Simulation summary

r²SCAN+rVV10 run on AgCu₂TeSe₄ (I4̄2m, No. 121) (remark: elastically unstable) finished: elastic stiffness constant C11 = 65.7 GPa, elastic stiffness constant C12 = 56.3 GPa, elastic stiffness constant C13 = 55.6 GPa, elastic stiffness constant C33 = 75.3 GPa, elastic stiffness constant C44 = -2.6 GPa, elastic stiffness constant C66 = 20.0 GPa
r2SCAN run on CaCuGa (C2/m, No. 12) finished: reflectivity at 450 nm = 56 %, reflectivity at 550 nm = 60 %, reflectivity at 633 nm = 63 %, reflectivity at 650 nm = 63 %